Computed values

- Zn3CdSe4 (P-43m): PBE formation energy -0.67 eV per atom
- Ga2Al2P3As (Cm): r²SCAN formation energy -0.61 eV per atom
- Ga2CS (R3m): PET-MAD-S 1.6 (machine-learned potential) formation energy -0.19 eV per atom
- MnHfBe24 (C2/m): MACE-MPA-0 (machine-learned potential) formation energy -0.10 eV per atom